Q: What does self-consistent phonons (a learned potential corrected by r2SCAN, on DFT's structure as the potential relaxed it when warm) give for BiCa2F (space group P21/c)?
A: The vibrational free energy F_vib at room temperature (SCPH, r²SCAN-corrected ML potential) is -28.6 meV per atom, the mean atomic volume at room temperature by SCPH with an r²SCAN-corrected machine-learned force field is 26.78 Å3/atom and the degree of anharmonicity at room temperature (SCPH, machine-learned potential corrected to r2SCAN) is 0.271.